Relaxed structures from a DFT study of these cases:
- Cu on Ga's site with added H near the interface of amorphous SiO2 on amorphous InGaZnO4
- Cu on Ga's site near the interface of amorphous SiO2 on amorphous InGaZnO4

They can include metastable forms and reference structures, such as a clean host or a free molecule. Learned potentials proposed many of the starting structures, and made any amorphous part.

A periodic cell (CuGa19In20O150Si35Zn20, charge -1, net moment 1 μB), relaxed in HSE06:
245
Lattice="11 0 0 0 11 0 0 0 26.3236" pbc="T T T"
O 6.878 4.52 0.026
O 4.715 10.307 0.047
Si 9.272 10.032 0.077
O 7.583 9.941 0.157
O 9.718 0.52 0.271
O 6.684 1.867 0.338
O 4.62 3.762 0.51
O 1.562 7.474 0.532
Zn 8.832 2.119 0.578
Zn 0.468 5.772 0.588
Ga 6.248 0.144 0.701
O 2.159 2.481 0.698
O 2.081 10.431 0.803
In 5.408 5.776 0.928
O 9.57 6.017 1.008
O 6.722 7.388 1.109
O 9.972 9.056 1.185
Ga 0.948 8.72 1.935
Zn 2.997 3.863 1.98
In 8.695 7.55 1.952
In 1.919 1.008 2.199
O 9.063 3.161 2.157
O 1.087 4.726 2.176
O 6.092 10.765 2.461
O 4.364 5.374 2.68
Zn 4.652 9.377 2.72
Ga 10.689 3.612 2.848
O 2.711 8.455 2.845
O 6.038 2.822 3.116
O 10.945 7.504 3.094
O 0.768 10.244 3.147
O 0.434 1.99 3.272
O 3.544 10.931 3.282
O 3.145 2.509 3.413
Zn 7.932 2.476 3.549
Zn 3.685 6.972 3.716
O 8.184 8.51 3.7
Ga 5.628 4.475 3.786
Zn 0.789 5.927 3.938
Zn 7.416 10.264 3.881
In 5.084 1.195 3.965
O 7.087 5.562 4.024
O 5.175 8.163 4.181
Ga 2.291 9.873 4.16
O 8.593 0.742 4.28
O 10.34 4.588 4.413
In 10.676 0.582 4.64
Zn 6.849 7.352 4.844
In 9.977 8.212 4.83
O 2.462 6.157 4.951
Ga 2.643 2.2 5.18
O 6.097 10.81 5.226
O 1.823 0.546 5.37
O 7.399 3 5.449
O 4.85 4.567 5.454
In 8.293 4.895 5.685
O 2.799 9.027 5.688
O 10.655 9.842 5.81
O 4.36 1.903 5.859
O 8.632 6.969 5.91
Zn 5.001 9.302 5.925
Zn 10.979 3.765 6.106
O 0.272 7.031 6.061
O 10.213 1.944 6.177
O 1.949 3.606 6.165
Ga 3.244 4.988 6.277
In 7.979 1.188 6.451
Ga 1.983 7.547 6.485
Ga 5.705 3.392 6.671
O 6.128 7.872 6.895
O 9.737 4.788 7.261
O 8.215 10.341 7.322
In 2.104 10.5 7.253
O 3.192 6.448 7.436
Ga 10.027 6.659 7.43
O 6.917 4.615 7.49
O 6.235 1.84 7.6
O 4.31 10.148 7.636
Ga 4.657 0.961 7.684
Ga 7.487 8.73 7.819
Zn 10.092 9.796 7.754
O 4.063 3.964 7.889
O 2.865 1.34 8.04
Zn 10.735 1.786 8.036
O 1.556 8.626 8.058
Zn 5.074 6.885 8.226
O 9.168 8.059 8.318
O 0.456 0.047 8.43
O 8.791 2.07 8.468
Ga 2.539 3.048 8.527
O 0.734 3.305 8.769
Ga 7.84 3.654 8.778
O 0.303 6.239 8.789
Ga 10.696 4.678 9.464
In 2.027 7.124 9.476
O 6.706 8.908 9.52
O 4.026 7.788 9.62
O 4.87 0.695 9.773
Zn 4.809 4.221 9.791
In 4.701 9.654 9.824
O 8.907 4.638 9.943
Zn 9.097 0.97 10.042
O 6.492 3.247 9.991
Zn 0.819 9.895 10.148
O 5.741 5.936 10.183
O 3.18 3.111 10.311
O 9.915 10.227 10.3
Ga 6.236 1.594 10.619
O 2.958 5.745 10.764
In 8.311 9.122 10.821
Cu 7.454 6.092 10.942
O 2.719 10.288 10.923
O 7.535 0.46 11.072
O 1.18 8.178 11.169
In 3.222 1.246 11.276
O 9.816 2.272 11.318
O 0.189 4.904 11.307
Ga 4.448 6.731 11.304
Zn 2.009 4.169 11.551
O 8.884 7.168 11.565
O 5.157 2.01 12.077
In 9.255 4.072 12.103
O 4.665 8.497 12.082
O 1.482 1.954 12.198
In 0.095 6.815 12.322
O 7.423 4.907 12.472
Ga 10.781 1.421 12.568
O 7.48 9.331 12.719
In 2.627 8.983 12.779
Zn 7.871 0.367 13.049
O 4.523 5.76 13.068
O 9.917 10.91 13.162
O 2.126 6.917 13.42
O 2.419 4.265 13.524
Zn 8.401 7.753 13.469
O 3.473 0.945 13.598
Si 5.029 1.393 13.607
O 10.055 5.43 13.638
O 10.279 8.277 13.639
Ga 5.755 9.149 13.55
O 5.975 0.084 13.696
O 8.295 2.188 13.824
In 6.029 4.349 13.829
O 1.25 10.056 13.834
Si 3.092 5.705 13.906
O 10.834 2.486 14.142
Si 10.703 9.773 14.074
In 2.041 2.342 14.275
O 6.664 7.734 14.484
O 5.292 2.633 14.569
O 4.08 9.193 14.563
Si 9.397 2.483 14.959
Si 9.726 5.4 15.221
O 3.426 5.72 15.495
O 9.119 3.952 15.584
O 6.345 5.296 15.567
O 8.654 6.578 15.564
O 10.136 9.96 15.588
Si 7.012 6.715 15.708
O 0.067 5.621 16.085
Si 4.031 9.726 16.101
O 9.559 1.465 16.19
O 1.969 2.111 16.237
O 5.319 10.671 16.314
O 2.727 10.574 16.526
Si 9.401 10.926 16.639
O 7.817 10.66 16.698
O 4.379 3.751 17.009
Si 3.599 5.153 17.002
O 6.636 7.398 17.118
O 4.21 8.51 17.145
Si 6.439 0.21 17.322
Si 2.465 1.007 17.267
O 6.306 1.825 17.396
O 2.106 4.971 17.62
Si 0.576 5.478 17.602
Si 4.965 2.576 17.933
Si 5.234 7.531 17.911
O 4.44 6.132 17.981
O 3.817 1.449 18.057
O 10.028 10.68 18.1
O 0.503 6.96 18.263
O 1.367 0.818 18.43
O 10.611 4.485 18.448
O 6.287 10.629 18.825
Si 10.915 0.625 19.06
O 10.089 2.006 19.216
O 5.354 3.18 19.384
O 5.682 8.112 19.363
O 2.516 8.077 19.616
Si 10.348 3.509 19.71
Si 1.079 7.336 19.712
Si 5.76 9.63 19.96
O 4.231 9.944 20.396
O 3.101 3.985 20.466
O 1.281 5.972 20.537
O 0.08 8.328 20.505
O 0.104 10.956 20.508
O 9.105 4.023 20.628
O 0.644 3.458 20.664
Si 4.688 3.858 20.668
O 5.223 5.372 20.871
Si 3.231 8.789 20.89
Si 1.737 4.539 21.094
O 6.634 9.781 21.296
Si 0.501 9.653 21.352
O 2.071 9.534 21.724
O 3.954 7.625 21.764
O 4.982 2.976 21.983
Si 4.947 6.395 22.087
Si 8.804 3.915 22.215
O 7.551 2.945 22.481
O 6.393 6.967 22.456
O 1.865 4.727 22.686
O 8.822 7.992 22.797
O 10.762 9.732 22.759
Si 6.698 10.341 22.828
O 6.034 0.811 22.941
O 8.466 5.373 22.861
Si 6.109 2.412 22.986
O 10.136 3.424 22.981
O 8.285 10.555 23.123
Si 7.803 6.814 23.179
O 4.32 5.522 23.319
Si 9.357 9.395 23.423
Si 2.876 5.03 23.897
O 6.046 9.337 23.883
O 5.79 2.947 24.478
Si 10.534 3.441 24.557
O 2.931 3.648 24.744
O 0.695 2.349 24.81
O 2.361 6.31 24.758
O 7.576 6.825 24.791
O 9.602 9.274 25.001
O 2.933 0.885 25.088
O 2.82 9.056 25.081
O 10.869 4.927 25.153
O 9.105 3.176 25.307
Si 2.207 2.334 25.411
In 8.696 5.248 25.694
Si 2.758 7.555 25.727
In 6.224 8.395 25.651
Si 3.125 10.457 25.891
Si 5.934 3.208 26.069
O 4.317 7.264 26.197

A periodic cell (CuGa19In20O150Si35Zn20, charge -1, net moment 1 μB), relaxed in HSE06:
245
Lattice="11 0 0 0 11 0 0 0 26.3236" pbc="T T T"
O 6.862 4.564 0.004
O 4.75 10.343 0.015
Si 9.292 10.087 0.064
O 7.601 9.984 0.154
O 9.731 0.569 0.32
O 6.692 1.909 0.401
O 1.56 7.517 0.529
Zn 8.826 2.159 0.595
O 4.627 3.791 0.554
Zn 0.453 5.823 0.559
Ga 6.261 0.172 0.732
O 2.169 2.513 0.711
O 2.132 10.469 0.828
In 5.401 5.818 0.947
O 9.553 6.079 0.978
O 6.679 7.455 1.099
O 9.988 9.084 1.154
In 8.648 7.612 1.893
Ga 0.944 8.753 1.931
Zn 3.002 3.893 1.989
O 9.039 3.267 2.14
O 1.071 4.763 2.148
In 1.939 1.038 2.21
O 6.062 10.783 2.489
O 4.325 5.426 2.689
Ga 10.688 3.645 2.81
Zn 4.638 9.405 2.774
O 2.728 8.494 2.851
O 10.955 7.541 3.093
O 0.411 2.021 3.231
O 5.968 2.844 3.172
O 0.749 10.269 3.156
O 3.115 2.526 3.421
O 3.54 10.959 3.374
Zn 7.858 2.594 3.492
O 8.15 8.567 3.635
Ga 5.574 4.518 3.81
Zn 3.672 7.013 3.772
Zn 7.473 10.343 3.839
O 7.019 5.65 3.899
Zn 0.812 5.952 3.866
In 5.076 1.211 4.082
O 8.551 0.912 4.2
Ga 2.26 9.888 4.175
O 5.14 8.234 4.301
O 10.351 4.615 4.395
In 10.633 0.664 4.617
In 9.935 8.235 4.792
O 2.405 6.18 4.935
Zn 6.85 7.423 4.868
Ga 2.56 2.197 5.167
O 6.256 10.89 5.297
O 1.702 0.56 5.411
In 8.422 4.992 5.382
O 7.362 3.209 5.495
O 4.78 4.581 5.456
O 2.603 9.059 5.728
O 10.108 10 5.739
O 8.591 6.996 5.828
O 4.201 1.784 5.933
Zn 5.122 9.333 6.012
O 1.84 3.611 6.086
O 0.186 7.159 6.115
O 10.152 1.957 6.217
Zn 10.91 3.756 6.185
In 7.979 1.296 6.34
Ga 3.135 4.976 6.283
Ga 1.909 7.564 6.524
Ga 5.645 3.579 6.799
O 6.261 7.97 6.997
O 9.564 4.832 7.197
In 2.139 10.56 7.3
O 2.985 6.408 7.435
O 6.21 1.938 7.518
Ga 10.022 6.679 7.509
O 4.274 10.162 7.559
O 6.683 4.901 7.68
Zn 9.997 9.986 7.684
Ga 4.677 0.959 7.756
O 3.968 3.967 7.795
O 7.976 10.704 7.859
Ga 7.511 8.865 7.984
Zn 10.578 1.818 8.209
O 9.249 8.236 8.222
O 1.644 8.69 8.218
O 0.403 0.087 8.35
O 2.927 1.297 8.431
O 8.662 2.192 8.369
Zn 5.65 6.479 8.391
Ga 2.598 3.104 8.634
Ga 8.014 3.955 8.638
O 0.763 3.329 8.818
O 0.353 6.246 8.791
Ga 7.223 1.15 9.339
In 2.276 7.013 9.399
O 4.428 7.558 9.489
O 5.394 0.54 9.57
Ga 10.788 4.728 9.638
O 6.916 8.85 9.733
O 8.984 4.912 9.834
In 4.862 9.529 9.789
O 6.87 3.015 9.889
Zn 1.008 9.632 9.954
O 3.359 3.079 10.406
Zn 5.217 3.767 10.544
O 6.006 5.626 10.544
O 3.16 5.75 10.749
O 2.969 10.106 10.706
O 10.362 10.292 10.696
In 3.076 1.101 10.938
In 8.526 9.354 10.945
O 7.918 0.572 11.007
Cu 7.764 5.926 11.247
O 1.393 8.065 11.156
O 0.484 4.976 11.335
Ga 4.663 6.631 11.338
O 9.817 2.539 11.368
Zn 2.302 4.278 11.569
Ga 10.521 0.863 11.681
O 9.047 7.302 11.675
In 7.814 2.725 11.778
O 1.245 1.536 11.889
O 4.733 8.394 12.073
O 5.695 2.517 12.195
In 0.128 6.893 12.331
Zn 10.531 3.851 12.614
O 7.59 4.629 12.659
In 2.683 8.86 12.761
O 7.545 9.352 12.801
O 3.581 1.196 13.003
O 4.513 5.617 13.125
Zn 7.878 0.221 13.258
O 9.933 10.998 13.265
Si 5.116 1.556 13.415
O 5.888 0.124 13.471
O 2.367 4.131 13.506
O 2.156 6.835 13.458
Ga 5.762 9.153 13.508
Zn 8.526 7.827 13.586
O 10.231 5.497 13.67
O 10.421 8.372 13.71
O 1.375 10.157 13.751
In 1.84 1.98 13.936
O 8.209 2.04 13.918
Si 3.061 5.569 13.931
In 6.016 4.266 13.961
O 10.822 2.642 14.121
Si 10.825 9.886 14.087
O 6.645 7.761 14.492
O 4.09 9.216 14.502
O 5.209 2.523 14.678
Si 9.414 2.495 14.917
Si 9.736 5.399 15.192
O 9.03 3.977 15.477
O 3.373 5.618 15.52
O 8.654 6.606 15.454
O 6.322 5.322 15.629
O 10.324 10.064 15.635
Si 7.01 6.732 15.694
O 2.135 1.945 15.905
Si 4.073 9.681 16.065
O 9.636 1.535 16.191
O 0.009 5.582 16.155
O 5.372 10.623 16.243
O 2.748 10.465 16.529
O 7.874 10.707 16.582
Si 9.465 10.991 16.627
Si 3.578 5.105 17.033
Si 2.476 0.971 17.103
O 4.385 3.727 17.067
O 6.695 7.382 17.14
O 4.274 8.449 17.077
Si 6.48 0.18 17.256
O 6.304 1.783 17.41
Si 0.562 5.457 17.646
O 2.087 4.929 17.672
Si 4.947 2.511 17.938
Si 5.268 7.484 17.897
O 3.782 1.398 17.983
O 4.438 6.108 17.98
O 9.973 10.729 18.133
O 1.28 0.951 18.189
O 0.513 6.954 18.276
O 10.588 4.494 18.513
O 6.344 10.545 18.743
Si 10.943 0.676 19.009
O 10.085 2.017 19.295
O 5.308 3.065 19.425
O 5.681 8.074 19.359
O 2.536 8.082 19.6
Si 1.095 7.351 19.713
Si 10.333 3.524 19.772
Si 5.787 9.606 19.914
O 4.261 9.939 20.36
O 0.313 10.986 20.414
O 3.092 4 20.475
O 0.103 8.362 20.491
O 1.29 6.004 20.568
O 0.631 3.489 20.723
Si 4.673 3.822 20.679
O 9.082 4.045 20.678
O 5.251 5.325 20.872
Si 3.271 8.779 20.87
Si 1.739 4.566 21.115
Si 0.567 9.687 21.314
O 6.655 9.795 21.254
O 4.001 7.611 21.731
O 2.119 9.502 21.74
O 4.939 2.979 22.029
Si 4.987 6.379 22.066
Si 8.79 3.938 22.263
O 6.44 6.953 22.418
O 7.514 3.001 22.535
O 1.884 4.75 22.706
O 10.762 9.826 22.683
O 8.859 8.027 22.808
Si 6.703 10.354 22.787
O 6.031 0.819 22.919
O 8.505 5.399 22.944
Si 6.082 2.418 23.013
O 10.123 3.415 23.005
O 8.284 10.589 23.088
Si 7.829 6.857 23.191
O 4.349 5.549 23.327
Si 9.384 9.457 23.387
O 6.057 9.337 23.834
Si 2.899 5.067 23.905
O 5.761 2.908 24.522
Si 10.54 3.464 24.573
O 0.709 2.383 24.827
O 2.947 3.696 24.773
O 2.368 6.354 24.751
O 7.575 6.894 24.798
O 9.649 9.384 24.968
O 2.947 0.927 25.098
O 10.871 4.959 25.147
O 2.824 9.101 25.086
O 9.112 3.207 25.33
Si 2.222 2.376 25.424
In 6.195 8.45 25.632
In 8.685 5.282 25.667
Si 2.759 7.596 25.724
Si 3.149 10.498 25.892
Si 5.929 3.232 26.098
O 4.31 7.299 26.196

A periodic cell (CuGa19In20O150Si35Zn20, charge -2), relaxed in HSE06:
245
Lattice="11 0 0 0 11 0 0 0 26.3236" pbc="T T T"
O 6.882 4.522 0.024
O 4.724 10.316 0.019
O 7.582 9.943 0.144
Si 9.269 10.022 0.07
O 9.72 0.513 0.234
O 6.692 1.868 0.323
O 4.623 3.763 0.498
O 1.559 7.48 0.526
Zn 8.842 2.109 0.574
Zn 0.477 5.773 0.593
Ga 6.249 0.148 0.692
O 2.163 2.484 0.692
O 2.089 10.448 0.789
In 5.413 5.776 0.935
O 9.581 6.021 1.012
O 6.743 7.376 1.1
O 9.967 9.055 1.183
Zn 2.988 3.872 1.988
In 8.71 7.541 1.985
Ga 0.935 8.71 1.953
O 9.066 3.165 2.138
In 1.92 1.008 2.196
O 1.089 4.73 2.17
O 6.098 10.773 2.446
O 4.358 5.367 2.671
Zn 4.671 9.383 2.746
Ga 10.693 3.617 2.837
O 2.684 8.451 2.845
O 6.037 2.827 3.094
O 10.909 7.511 3.102
O 0.763 10.248 3.14
O 0.423 1.987 3.252
O 3.542 10.925 3.261
O 3.142 2.503 3.401
Zn 7.935 2.473 3.535
Zn 3.667 6.966 3.705
O 8.178 8.528 3.706
Ga 5.636 4.478 3.778
In 5.077 1.202 3.949
Zn 7.407 10.275 3.902
O 7.095 5.57 3.994
Zn 0.756 5.948 3.988
O 5.169 8.135 4.152
Ga 2.287 9.878 4.159
O 8.601 0.744 4.271
O 10.334 4.581 4.398
In 10.682 0.59 4.648
O 2.458 6.159 4.945
Zn 6.838 7.351 4.855
In 9.962 8.26 4.855
Ga 2.656 2.213 5.184
O 6.039 10.782 5.188
O 1.838 0.556 5.353
O 7.41 2.999 5.417
O 4.862 4.586 5.442
In 8.296 4.897 5.669
O 2.808 9.027 5.678
O 4.378 1.93 5.838
O 10.711 9.86 5.832
O 8.624 6.976 5.889
Zn 4.966 9.29 5.927
O 0.268 7.037 6.029
O 1.957 3.631 6.133
Zn 10.996 3.772 6.102
O 10.226 1.952 6.184
Ga 3.259 5.008 6.281
In 8.018 1.224 6.467
Ga 1.977 7.555 6.492
Ga 5.703 3.393 6.659
O 6.108 7.875 6.871
O 9.753 4.802 7.216
O 8.243 10.316 7.184
In 2.094 10.511 7.25
O 3.201 6.468 7.43
Ga 10.021 6.668 7.414
O 6.939 4.593 7.458
O 6.245 1.835 7.576
O 4.288 10.172 7.63
Ga 4.66 0.975 7.689
Ga 7.474 8.755 7.771
Zn 10.087 9.817 7.817
O 4.074 3.969 7.87
O 2.865 1.372 7.991
O 1.529 8.638 8.032
Zn 10.732 1.799 8.059
Zn 5.089 6.912 8.28
O 9.143 8.059 8.292
O 0.481 0.079 8.455
O 8.789 2.055 8.471
Ga 2.558 3.063 8.53
O 0.754 3.321 8.742
O 0.331 6.258 8.739
Ga 7.843 3.662 8.778
Ga 10.741 4.704 9.44
O 6.683 9.043 9.438
In 2.015 7.174 9.493
O 3.986 7.86 9.624
O 4.843 0.75 9.77
Zn 4.831 4.245 9.782
In 4.687 9.707 9.822
O 8.963 4.627 9.869
O 6.494 3.253 9.981
Zn 9.056 0.977 10.089
O 5.689 5.988 10.063
Zn 0.775 9.944 10.192
O 9.834 10.191 10.161
O 3.185 3.144 10.31
Ga 6.218 1.621 10.652
O 2.946 5.791 10.775
Cu 7.412 6.305 10.839
In 8.289 9.009 10.767
O 2.689 10.332 10.934
O 7.497 0.469 11.094
O 1.161 8.225 11.179
In 3.191 1.285 11.296
O 0.208 4.944 11.277
Ga 4.473 6.74 11.292
O 9.72 2.316 11.374
Zn 2.014 4.209 11.556
O 8.989 7.157 11.586
In 9.204 4.223 11.99
O 5.131 2.034 12.1
O 4.652 8.505 12.082
O 1.438 2.004 12.197
In 0.099 6.842 12.344
Ga 10.726 1.48 12.593
O 7.401 4.856 12.572
O 7.481 9.298 12.683
In 2.632 8.994 12.779
Zn 7.872 0.28 13.049
O 9.99 10.854 13.041
O 4.525 5.76 13.067
O 2.128 6.928 13.421
Zn 8.398 7.708 13.435
O 2.416 4.275 13.531
Ga 5.756 9.123 13.534
O 3.435 0.945 13.585
Si 5.003 1.37 13.614
O 10.101 5.412 13.637
O 5.922 0.045 13.656
O 10.277 8.267 13.705
In 6.03 4.301 13.884
Si 3.098 5.716 13.899
O 1.281 10.021 13.894
O 8.269 1.92 14.026
Si 10.72 9.776 14.06
O 10.82 2.422 14.217
In 2.02 2.353 14.277
O 6.676 7.741 14.495
O 5.254 2.586 14.612
O 4.088 9.17 14.579
Si 9.385 2.413 15.041
Si 9.712 5.358 15.198
O 9.067 3.922 15.543
O 3.413 5.731 15.498
O 6.277 5.315 15.609
O 8.639 6.531 15.556
O 10.128 10.054 15.554
Si 7.005 6.707 15.707
O 0.041 5.562 16.094
Si 4.049 9.725 16.102
O 2 2.123 16.245
O 5.34 10.672 16.309
O 9.628 1.518 16.365
O 2.748 10.578 16.535
O 7.843 10.684 16.733
Si 9.427 10.951 16.678
O 4.375 3.758 17.025
Si 3.604 5.165 16.999
O 6.656 7.408 17.124
O 4.229 8.527 17.169
Si 6.448 0.218 17.323
Si 2.48 1.01 17.267
O 6.313 1.833 17.401
O 2.112 4.983 17.629
Si 0.569 5.447 17.6
Si 4.97 2.579 17.931
Si 5.253 7.532 17.91
O 4.447 6.14 17.984
O 3.827 1.449 18.071
O 10.061 10.622 18.127
O 0.47 6.93 18.267
O 1.379 0.819 18.429
O 10.63 4.436 18.456
O 6.274 10.634 18.827
Si 10.938 0.594 19.07
O 10.096 1.961 19.261
O 5.364 3.172 19.388
O 5.698 8.105 19.372
O 2.498 8.06 19.605
Si 10.363 3.472 19.721
Si 1.062 7.314 19.706
Si 5.755 9.627 19.955
O 4.221 9.922 20.391
O 3.112 3.989 20.473
O 1.272 5.956 20.537
O 0.073 8.305 20.514
O 0.151 10.933 20.52
O 9.116 4.002 20.626
O 0.659 3.434 20.68
Si 4.698 3.845 20.669
O 5.252 5.351 20.877
Si 3.228 8.759 20.877
Si 1.741 4.53 21.098
O 6.626 9.788 21.295
Si 0.513 9.623 21.362
O 3.955 7.593 21.742
O 2.079 9.485 21.74
O 4.984 2.956 21.982
Si 4.959 6.379 22.082
Si 8.807 3.904 22.21
O 7.556 2.932 22.476
O 6.396 6.968 22.453
O 1.87 4.732 22.688
O 8.462 5.365 22.84
O 8.827 7.98 22.785
O 10.769 9.715 22.766
Si 6.702 10.333 22.829
O 6.041 0.803 22.959
Si 6.114 2.404 22.988
O 10.139 3.423 22.981
O 8.292 10.543 23.115
Si 7.808 6.805 23.173
O 4.33 5.513 23.318
Si 9.359 9.38 23.421
Si 2.883 5.033 23.898
O 6.057 9.321 23.879
O 5.797 2.955 24.472
Si 10.537 3.447 24.557
O 2.936 3.65 24.74
O 0.699 2.355 24.805
O 2.373 6.316 24.756
O 7.585 6.815 24.783
O 9.594 9.25 24.998
O 2.937 0.892 25.07
O 10.873 4.934 25.148
O 2.825 9.059 25.075
O 9.11 3.181 25.307
Si 2.211 2.337 25.408
In 8.7 5.25 25.709
Si 2.762 7.562 25.73
In 6.233 8.391 25.656
Si 3.131 10.466 25.881
Si 5.939 3.211 26.066
O 4.32 7.269 26.202

A periodic cell (CuGa19In20O150Si35Zn20, charge +2), relaxed in HSE06:
245
Lattice="11 0 0 0 11 0 0 0 26.3236" pbc="T T T"
Si 9.365 10.108 0.044
O 4.804 10.337 0.017
O 7.678 9.994 0.209
O 9.845 0.573 0.323
O 6.761 1.922 0.443
Zn 8.918 2.157 0.433
Zn 0.495 5.838 0.491
O 1.602 7.529 0.515
O 4.687 3.781 0.585
Ga 6.312 0.173 0.729
O 2.176 2.525 0.693
O 2.193 10.459 0.827
In 5.434 5.821 0.931
O 9.593 6.101 0.901
O 6.658 7.497 1.109
O 10.089 9.095 1.113
In 8.671 7.66 1.726
Zn 3.027 3.898 1.937
Ga 0.95 8.768 1.867
O 9.15 3.304 1.975
O 1.121 4.794 2.128
In 1.943 1.041 2.172
O 6.054 10.81 2.502
Ga 10.751 3.658 2.75
O 4.33 5.445 2.703
Zn 4.627 9.416 2.723
O 2.781 8.485 2.844
Zn 7.871 2.586 3.139
O 0.031 7.557 3.098
O 0.756 10.288 3.114
O 6.007 2.841 3.237
O 0.475 2.058 3.267
O 3.15 2.567 3.431
O 3.528 10.969 3.398
O 8.201 8.641 3.466
O 7.048 5.557 3.747
Ga 5.547 4.511 3.807
Zn 0.849 5.954 3.822
Zn 3.674 7.013 3.783
Zn 7.554 10.41 3.768
In 5.077 1.201 4.05
O 8.543 1.053 4.093
Ga 2.247 9.854 4.122
O 5.171 8.261 4.328
O 10.399 4.569 4.378
Zn 6.902 7.414 4.444
In 10.598 0.684 4.563
In 9.92 8.215 4.735
O 2.412 6.153 5.007
Ga 2.527 2.183 5.128
In 8.47 5.017 5.273
O 6.375 10.971 5.31
O 1.627 0.59 5.406
O 4.811 4.613 5.507
O 8.445 7.039 5.635
O 9.907 10.036 5.618
O 7.301 3.334 5.709
O 2.449 9.055 5.704
O 4.185 1.785 5.898
Zn 5.346 9.376 6.004
O 0.202 7.203 6.125
Zn 10.859 3.694 6.201
In 7.911 1.344 6.262
O 10.042 1.897 6.268
O 1.853 3.539 6.261
Ga 3.16 4.941 6.298
Ga 1.958 7.52 6.536
Ga 5.737 3.6 6.798
O 9.577 4.892 7.108
In 2.015 10.511 7.227
O 6.196 8.128 7.287
O 3.242 6.444 7.439
O 4.208 10.153 7.435
Ga 10.138 6.618 7.522
Zn 9.879 9.962 7.533
Ga 4.555 0.969 7.636
O 6.142 1.901 7.583
O 3.922 3.881 7.882
O 6.392 4.893 8.041
Zn 5.278 6.602 8.025
O 7.898 10.627 8.028
O 9.346 8.164 8.141
Ga 7.603 8.746 8.229
O 2.799 1.217 8.326
Zn 10.386 1.7 8.267
O 1.776 8.613 8.274
O 0.286 10.963 8.325
Ga 2.364 3.002 8.435
O 8.512 2.257 8.49
O 0.531 6.097 8.726
O 0.569 3.208 8.826
Ga 7.849 3.982 8.905
Ga 7.081 1.106 9.226
O 5.241 0.471 9.53
In 2.338 6.928 9.466
In 4.569 9.543 9.532
Ga 10.755 4.691 9.636
Zn 4.872 3.943 9.749
O 4.514 7.539 9.657
O 8.982 5.074 9.788
Zn 0.911 9.603 9.93
O 6.613 3.09 10.084
O 7.324 8.448 10.064
O 3.163 3.016 10.253
O 3.475 5.533 10.646
O 2.837 10.102 10.681
O 10.434 10.481 10.836
O 7.671 0.576 10.921
In 2.973 1.098 10.853
Cu 7.792 6.842 10.914
O 6.292 5.782 11.003
O 1.446 7.998 11.148
In 8.562 9.716 11.25
O 0.526 4.985 11.32
O 9.605 2.572 11.514
Zn 2.327 4.203 11.546
Ga 4.63 6.685 11.544
O 9.189 7.601 11.729
Ga 10.549 1.005 11.877
In 7.593 2.448 11.88
O 1.234 1.731 11.952
O 7.212 5.453 11.978
O 4.688 8.428 12.183
In 0.17 6.905 12.38
Zn 10.547 3.873 12.609
O 5.743 2.687 12.761
In 2.671 8.987 12.778
O 3.574 1.07 12.861
O 7.604 9.457 13.116
O 4.444 5.656 13.216
O 9.874 0.025 13.378
O 2.352 4.161 13.511
O 2.104 6.892 13.507
O 5.892 0.121 13.635
Si 4.981 1.44 13.568
O 10.11 5.531 13.619
Ga 5.74 9.135 13.614
Zn 8.597 7.896 13.736
O 1.371 10.3 13.748
O 10.518 8.411 13.779
In 1.89 1.949 14.002
Si 2.967 5.617 13.971
Zn 7.848 0.174 14.095
O 8.193 2.099 14.073
O 10.831 2.661 14.103
Si 10.85 9.943 14.158
In 5.333 4.053 14.425
O 6.542 7.635 14.452
O 4.043 9.252 14.548
O 4.585 2.227 14.912
Si 9.474 2.566 14.987
Si 9.764 5.47 15.202
O 8.658 6.672 15.443
O 6.584 5.115 15.452
O 3.431 5.539 15.534
O 9.135 4.041 15.557
Si 6.991 6.628 15.627
O 10.383 10.098 15.716
O 1.932 1.925 15.981
O 0.069 5.716 16.1
Si 4.051 9.679 16.125
O 9.731 1.592 16.242
O 5.4 10.556 16.29
O 7.896 10.835 16.386
O 2.75 10.493 16.572
Si 9.514 0.058 16.672
O 4.447 3.77 17.057
Si 3.53 5.092 17.109
O 6.605 7.192 17.076
O 4.251 8.411 17.08
Si 6.513 0.188 17.245
Si 2.404 0.977 17.167
O 6.268 1.78 17.384
Si 0.541 5.52 17.631
O 2.032 4.874 17.65
Si 5.243 7.451 17.91
O 3.72 1.468 17.995
Si 4.932 2.519 17.968
O 4.354 6.11 18.044
O 9.857 10.789 18.206
O 1.236 0.869 18.27
O 0.594 7.006 18.258
O 10.511 4.586 18.449
O 6.534 10.521 18.706
Si 10.87 0.72 19.087
O 10.059 2.102 19.268
O 5.77 8.079 19.305
O 5.324 3.082 19.428
O 2.616 8.148 19.558
Si 10.303 3.617 19.732
Si 1.183 7.409 19.698
Si 5.901 9.605 19.882
O 4.372 9.985 20.263
O 0.186 0.053 20.507
O 3.111 3.982 20.467
O 1.401 6.062 20.546
O 0.191 8.421 20.464
O 0.633 3.583 20.628
Si 4.694 3.848 20.694
O 9.074 4.144 20.66
O 5.239 5.368 20.843
Si 3.346 8.869 20.818
Si 1.769 4.599 21.088
O 6.741 9.783 21.232
Si 0.615 9.737 21.323
O 2.201 9.646 21.647
O 4.063 7.702 21.7
O 4.987 3.021 22.043
Si 5.001 6.429 22.04
Si 8.823 3.983 22.249
O 6.469 6.959 22.403
O 7.561 3.033 22.528
O 1.894 4.742 22.687
O 10.874 9.758 22.734
O 8.891 8.035 22.794
Si 6.795 10.379 22.754
O 6.108 0.836 22.862
O 10.193 3.459 22.924
Si 6.138 2.431 23.003
O 8.534 5.415 23.004
O 8.382 10.613 23.035
Si 7.846 6.887 23.194
O 4.345 5.599 23.292
Si 9.446 9.454 23.368
O 6.153 9.381 23.824
Si 2.912 5.086 23.879
O 5.816 2.872 24.535
Si 10.601 3.476 24.492
O 2.373 6.367 24.732
O 0.758 2.386 24.774
O 2.989 3.724 24.772
O 7.586 6.931 24.804
O 9.661 9.384 24.957
O 3.002 0.942 25.106
O 10.921 4.951 25.115
O 2.877 9.112 25.069
O 9.145 3.211 25.204
Si 2.26 2.39 25.396
In 8.724 5.277 25.585
In 6.201 8.466 25.605
Si 2.792 7.602 25.696
Si 3.2 10.504 25.876
Si 5.984 3.232 26.098
O 4.34 7.289 26.17
O 6.908 4.572 26.315
